Computed values

In₂Mg₃Sr₂ (C2/m) / DFT-r2SCAN / ħω_p 3.99 eV / root-mean-square Fermi velocity 6.03 ×10⁵ m/s / ρ0 × λ 20.1 ×10⁻¹⁶ Ω m² / lowest Drude plasma frequency 3.07 eV / maximum plasma frequency 4.67 eV / ρλ product along the best axis 15.4 ×10⁻¹⁶ Ω m²
IrRh₂ (I4/mmm) / DFT-r2SCAN / ħω_p 9.22 eV / root-mean-square Fermi velocity 6.55 ×10⁵ m/s / ρ0 × λ 4.02 ×10⁻¹⁶ Ω m² / lowest Drude plasma frequency 8.43 eV / maximum plasma frequency 9.59 eV / ρλ product along the best axis 3.72 ×10⁻¹⁶ Ω m²
IrPdP (P4/nmm) / DFT-r2SCAN / ħω_p 3.02 eV / root-mean-square Fermi velocity 5.69 ×10⁵ m/s / ρ0 × λ 33.0 ×10⁻¹⁶ Ω m² / lowest Drude plasma frequency 3.00 eV / maximum plasma frequency 3.06 eV / ρλ product along the best axis 31.8 ×10⁻¹⁶ Ω m²
BiAu₄Y (F-43m) / DFT-r2SCAN / ħω_p 1.37 eV / root-mean-square Fermi velocity 3.49 ×10⁵ m/s / ρ0 × λ 99.5 ×10⁻¹⁶ Ω m²
MoW₅ (Cmmm) / DFT-r2SCAN / ħω_p 6.99 eV / root-mean-square Fermi velocity 8.60 ×10⁵ m/s / ρ0 × λ 9.22 ×10⁻¹⁶ Ω m² / lowest Drude plasma frequency 6.96 eV / maximum plasma frequency 7.04 eV / ρλ product along the best axis 9.12 ×10⁻¹⁶ Ω m²
Zn₆Ag₆Ca (Immm) / DFT-r2SCAN / ħω_p 5.89 eV / root-mean-square Fermi velocity 8.52 ×10⁵ m/s / ρ0 × λ 12.8 ×10⁻¹⁶ Ω m² / lowest Drude plasma frequency 5.73 eV / maximum plasma frequency 6.02 eV / ρλ product along the best axis 12.3 ×10⁻¹⁶ Ω m²
Pd₅Ni₂La₄ (P2/m) / DFT-r2SCAN / ħω_p 2.74 eV / root-mean-square Fermi velocity 3.47 ×10⁵ m/s / ρ0 × λ 24.3 ×10⁻¹⁶ Ω m² / lowest Drude plasma frequency 2.64 eV / maximum plasma frequency 2.87 eV / ρλ product along the best axis 22.1 ×10⁻¹⁶ Ω m²
GaMnFe₂ (I4/mmm) / DFT-r2SCAN / ħω_p 2.48 eV / root-mean-square Fermi velocity 1.82 ×10⁵ m/s / ρ0 × λ 16.6 ×10⁻¹⁶ Ω m² / lowest Drude plasma frequency 1.98 eV / maximum plasma frequency 2.69 eV / ρλ product along the best axis 13.8 ×10⁻¹⁶ Ω m²
Al₉Ni₃Sr₂ (C2/c) / DFT-r2SCAN / ħω_p 2.96 eV / root-mean-square Fermi velocity 5.31 ×10⁵ m/s / ρ0 × λ 31.5 ×10⁻¹⁶ Ω m² / lowest Drude plasma frequency 1.92 eV / maximum plasma frequency 3.36 eV / ρλ product along the best axis 24.9 ×10⁻¹⁶ Ω m²
V12Zn3Al (Pmmm) / DFT-r2SCAN / ħω_p 1.71 eV / root-mean-square Fermi velocity 1.28 ×10⁵ m/s / ρ0 × λ 24.0 ×10⁻¹⁶ Ω m² / lowest Drude plasma frequency 1.61 eV / maximum plasma frequency 1.77 eV / ρλ product along the best axis 23.3 ×10⁻¹⁶ Ω m²
Sn₂Pd₅Y₂ (P4/mmm) / DFT-r2SCAN / ħω_p 3.57 eV / root-mean-square Fermi velocity 5.06 ×10⁵ m/s / ρ0 × λ 21.2 ×10⁻¹⁶ Ω m² / lowest Drude plasma frequency 2.71 eV / maximum plasma frequency 3.93 eV / ρλ product along the best axis 17.5 ×10⁻¹⁶ Ω m²
AgMgMnCl6 (P-31c) / r²SCAN+U / ħω_p 0.97 eV / root-mean-square Fermi velocity 1.94 ×10⁵ m/s / ρ0 × λ 106 ×10⁻¹⁶ Ω m² / lowest Drude plasma frequency 0.87 eV / maximum plasma frequency 1.15 eV / ρλ product along the best axis 80.3 ×10⁻¹⁶ Ω m²
MgTi4Rh5 (P4/mmm) / DFT-r2SCAN / ħω_p 4.16 eV / root-mean-square Fermi velocity 3.39 ×10⁵ m/s / ρ0 × λ 10.1 ×10⁻¹⁶ Ω m² / lowest Drude plasma frequency 1.76 eV / maximum plasma frequency 4.95 eV / ρλ product along the best axis 7.21 ×10⁻¹⁶ Ω m²
Ga₆Ni₄Y (P-6m2) / DFT-r2SCAN / ħω_p 4.78 eV / root-mean-square Fermi velocity 5.28 ×10⁵ m/s / ρ0 × λ 12.7 ×10⁻¹⁶ Ω m² / lowest Drude plasma frequency 4.03 eV / maximum plasma frequency 6.02 eV / ρλ product along the best axis 8.30 ×10⁻¹⁶ Ω m²
CoTbSi₂ (Cmcm) / DFT-r2SCAN / ħω_p 4.63 eV / root-mean-square Fermi velocity 5.52 ×10⁵ m/s / ρ0 × λ 13.0 ×10⁻¹⁶ Ω m² / lowest Drude plasma frequency 2.69 eV / maximum plasma frequency 5.72 eV / ρλ product along the best axis 8.75 ×10⁻¹⁶ Ω m²
GaAu₅Mg₂ (I4/mmm) / DFT-r2SCAN / ħω_p 7.14 eV / root-mean-square Fermi velocity 11.4 ×10⁵ m/s / ρ0 × λ 11.4 ×10⁻¹⁶ Ω m² / lowest Drude plasma frequency 6.63 eV / maximum plasma frequency 7.39 eV / ρλ product along the best axis 10.7 ×10⁻¹⁶ Ω m²
Ag₄Mg₇Ba₃ (C2/m) / DFT-r2SCAN / ħω_p 3.65 eV / root-mean-square Fermi velocity 4.51 ×10⁵ m/s / ρ0 × λ 18.5 ×10⁻¹⁶ Ω m² / lowest Drude plasma frequency 2.67 eV / maximum plasma frequency 4.57 eV / ρλ product along the best axis 12.7 ×10⁻¹⁶ Ω m²
Mn₈Si (Fmm2) / DFT-r2SCAN / ħω_p 3.17 eV / root-mean-square Fermi velocity 2.84 ×10⁵ m/s / ρ0 × λ 15.1 ×10⁻¹⁶ Ω m² / lowest Drude plasma frequency 3.08 eV / maximum plasma frequency 3.28 eV / ρλ product along the best axis 14.5 ×10⁻¹⁶ Ω m²
Sn₂Pt₂Mg₃ (P6₃/mmc) / DFT-r2SCAN / ħω_p 5.01 eV / root-mean-square Fermi velocity 8.22 ×10⁵ m/s / ρ0 × λ 16.7 ×10⁻¹⁶ Ω m² / lowest Drude plasma frequency 3.84 eV / maximum plasma frequency 5.50 eV / ρλ product along the best axis 14.0 ×10⁻¹⁶ Ω m²
CuPdY (P-6m2) / DFT-r2SCAN / ħω_p 5.02 eV / root-mean-square Fermi velocity 5.83 ×10⁵ m/s / ρ0 × λ 12.1 ×10⁻¹⁶ Ω m² / lowest Drude plasma frequency 4.09 eV / maximum plasma frequency 5.43 eV / ρλ product along the best axis 10.6 ×10⁻¹⁶ Ω m²
Pd3Ag (Pmm2) / DFT-r2SCAN / ħω_p 4.90 eV / root-mean-square Fermi velocity 3.38 ×10⁵ m/s / ρ0 × λ 8.47 ×10⁻¹⁶ Ω m² / lowest Drude plasma frequency 3.50 eV / maximum plasma frequency 6.07 eV / ρλ product along the best axis 5.58 ×10⁻¹⁶ Ω m²
Al₂Ag₇Mg₂ (Imm2) / DFT-r2SCAN / ħω_p 5.66 eV / root-mean-square Fermi velocity 9.99 ×10⁵ m/s / ρ0 × λ 16.4 ×10⁻¹⁶ Ω m² / lowest Drude plasma frequency 4.26 eV / maximum plasma frequency 6.69 eV / ρλ product along the best axis 12.0 ×10⁻¹⁶ Ω m²
In₅Ba (P6/mmm) / DFT-r2SCAN / ħω_p 5.44 eV / root-mean-square Fermi velocity 7.94 ×10⁵ m/s / ρ0 × λ 14.3 ×10⁻¹⁶ Ω m² / lowest Drude plasma frequency 3.34 eV / maximum plasma frequency 6.23 eV / ρλ product along the best axis 11.4 ×10⁻¹⁶ Ω m²
InCoHf₂ (C2/m) / DFT-r2SCAN / ħω_p 3.56 eV / root-mean-square Fermi velocity 3.48 ×10⁵ m/s / ρ0 × λ 15.2 ×10⁻¹⁶ Ω m² / lowest Drude plasma frequency 2.01 eV / maximum plasma frequency 5.06 eV / ρλ product along the best axis 8.28 ×10⁻¹⁶ Ω m²